DFT results

Formula; Space group; Method; Density of states within about 0.4 eV of the Fermi energy [states/eV per atom]
Pd4SrSi2; P4_2/mnm, No. 136; PBEsol; 0.457